DFT results

1. the gas-phase dissociative electron attachment e⁻ + SiH2Ph → SiH2 + Ph⁻: PBE0-D3(BJ)//ωB97X-D3(BJ) (remark: not checked against measurements) reaction threshold energy from thermochemistry at 0 K 2.49 eV
2. gas-phase dissociative ionization e⁻ + PtHMe3 → PtMe3⁺ + H + 2 e⁻: B2GP-PLYP-D3(BJ)//ωB97X-D3(BJ) (remark: not checked against measurements) reaction threshold energy from thermochemistry at 0 K 8.72 eV
3. electron-attachment-induced cleavage of vapor-phase BH(PH3) into neutral B(PH3) and the atomic hydrogen anion: r2SCAN-D4//ωB97X-D3(BJ) (remark: not checked against measurements; a ground state's spin is unsure) reaction threshold energy from thermochemistry at 0 K 3.46 eV
4. gas-phase ion-pair dissociation e⁻ + Mg(CF3)Cl → Mg(CF3)⁺ + Cl⁻ + e⁻: CCSD(T)//ωB97X-D3(BJ) (remark: not checked against measurements) reaction threshold energy from thermochemistry at 0 K 8.77 eV
5. the gas-phase dissociative ionization e⁻ + Fe(CO)3(PH3) → Fe(CO)3⁺ + PH3 + 2 e⁻: r2SCAN-D4//ωB97X-D3(BJ) (remark: not checked against measurements; a ground state's spin is unsure) reaction threshold energy from thermochemistry at 0 K 9.16 eV
6. gas-phase dissociative ionization e⁻ + Ru(tBu-dad) → Ru⁺ + tBu-dad + 2 e⁻, tBu-dad: 1,4-di-tert-butyl-1,4-diazabutadiene: PBE0-D3(BJ)//ωB97X-D3(BJ) (remark: not checked against measurements; a ground state's spin is unsure; an atom's spin-orbit lowering may be too small) reaction threshold energy from thermochemistry at 0 K 9.70 eV
7. gas-phase dissociative ionization e⁻ + Rh(acac)(cod) → Rh(acac)⁺ + cod + 2 e⁻, acac: acetylacetonato, cod: 1,5-cyclooctadiene: ωB97M-V//ωB97X-D3(BJ) (remark: not checked against measurements) reaction threshold energy from thermochemistry at 0 K 10.56 eV
8. the gas-phase dissociative electron attachment e⁻ + InFCl2 → InFCl⁻ + Cl: r2SCAN-D4//ωB97X-D3(BJ) (remark: not checked against measurements) reaction threshold energy from thermochemistry at 0 K 0.44 eV
9. gas-phase ion-pair dissociation e⁻ + WOBr3 → WBr3⁺ + O⁻ + e⁻: CCSD(T)//ωB97X-D3(BJ) (remark: not checked against measurements; some of this molecule's thresholds have a large triples correction; a ground state's spin is unsure) reaction threshold energy from thermochemistry at 0 K 13.69 eV
10. gas-phase dissociative ionization e⁻ + SiH3(NEt2) → SiH3 + NEt2⁺ (rearranged) + 2 e⁻: r2SCAN-D4//ωB97X-D3(BJ) (remark: not checked against measurements) reaction threshold energy from thermochemistry at 0 K 8.64 eV
11. the gas-phase ion-pair formation e⁻ + BCl3(NMe3) → BCl2(NMe3)⁺ + Cl⁻ + e⁻: B2GP-PLYP-D3(BJ)//ωB97X-D3(BJ) (remark: not checked against measurements) reaction threshold energy from thermochemistry at 0 K 6.48 eV
12. the gas-phase dissociative electron attachment e⁻ + AlH2F → AlH2 + F⁻: PBE0-D3(BJ)//ωB97X-D3(BJ) (remark: not checked against measurements) reaction threshold energy from thermochemistry at 0 K 3.30 eV
13. gas-phase electron-impact dissociative ionization e + P(O)H2 → P(O)H⁺ + H + 2e: B2GP-PLYP-D3(BJ)//ωB97X-D3(BJ) (remark: not checked against measurements) reaction threshold energy from thermochemistry at 0 K 12.36 eV
14. electron-attachment-induced cleavage of vapor-phase TeO2Cl2 into neutral TeO2Cl and the atomic chlorine anion: r2SCAN-D4//ωB97X-D3(BJ) (remark: not checked against measurements) reaction threshold energy from thermochemistry at 0 K -1.35 eV
15. gas-phase ion-pair formation e⁻ + SiCl(NMe2) → Si(NMe2)⁺ + Cl⁻ + e⁻: PBE0-D3(BJ)//ωB97X-D3(BJ) (remark: not checked against measurements) reaction threshold energy from thermochemistry at 0 K 7.47 eV
16. gas-phase ion-pair formation e⁻ + BMe2(CH2tBu) → BMe(CH2tBu)⁺ + CH3⁻ + e⁻: B2GP-PLYP-D3(BJ)//ωB97X-D3(BJ) (remark: not checked against measurements) reaction threshold energy from thermochemistry at 0 K 9.97 eV